Computed values

Formula; Case; Method; Remark; Result
rock-salt-structured ZnO with Zn-site Be substitution (4 in 16 f.u.); single stress-free SQS, space group P1, pseudocubic axes a ≤ b ≤ c, single-domain response at 0 K and constant strain; LDA; "not checked against measurements; the rock-salt cell is probably only metastable; the rock-salt cell is far from its ideal form; functionals give different forms of the rock-salt cell"; "permittivity between fields of ±1 MV/cm (along c) 19.4; polarization induced by 1 MV/cm (along c, in the stiffer sense) 1.61 μC/cm²; energy density stored at 1 MV/cm (along c, in the stiffer sense) 0.80 J/cm³; polarization induced by 1 MV/cm (along c, in the softer sense) 1.65 μC/cm²; energy density stored at 1 MV/cm (along c, in the softer sense) 0.83 J/cm³"
perovskite BaTiO3:In,F (1 In_Ti + 1 F_O per 8 f.u.); lowest-energy configuration found, zero stress, space group P1, pseudocubic axes a ≤ b ≤ c, single-domain response at 0 K and constant strain; r²SCAN+rVV10 with PBEsol's Born charges and ε∞; "this method missed its lab check; the cell is polar, so this may be a frozen ferroelectric's response"; "permittivity between fields of ±1 MV/cm (along a) 44.8; polarization induced by 1 MV/cm (along a, in the stiffer sense) 3.18 μC/cm²; energy density stored at 1 MV/cm (along a, in the stiffer sense) 1.53 J/cm³; polarization induced by 1 MV/cm (along a, in the softer sense) 4.58 μC/cm²; energy density stored at 1 MV/cm (along a, in the softer sense) 2.51 J/cm³"
CaTiO3–CaHfO3 perovskite superlattice with (111) orientation; alternating slabs of 1 and 1 cation planes, no applied stress, P21/c, pseudocubic basis (a ≤ b ≤ c), constant-strain value for one domain at 0 K; LDA; "the same calculation in r2SCAN+rVV10 missed its lab check; r2SCAN+rVV10 overestimates undoped CaTiO3's permittivity"; "permittivity between fields of ±1 MV/cm (normal to the layers) 43.8; polarization induced by 1 MV/cm (normal to the layers) 3.79 μC/cm²; energy density stored at 1 MV/cm (normal to the layers) 1.89 J/cm³"
perovskite (BaTiO3)_8 cell with Sc occupying 1 and Nb occupying 1 of the Ti positions; Cm symmetry, lowest in energy of the configurations tested, zero-stress cell, axes apc ≤ bpc ≤ cpc, single domain at constant strain and 0 K; r²SCAN+rVV10 with PBEsol's Born charges and ε∞; "this method missed its lab check; seems to include a switch that may be irreversible; the cell is polar, so this may be a frozen ferroelectric's response"; "permittivity between fields of ±1 MV/cm (along b) 141; polarization induced by 1 MV/cm (along b, in the stiffer sense) 4.84 μC/cm²; energy density stored at 1 MV/cm (along b, in the stiffer sense) 2.23 J/cm³; polarization induced by 1 MV/cm (along b, in the softer sense) 19.93 μC/cm²; energy density stored at 1 MV/cm (along b, in the softer sense) 6.67 J/cm³"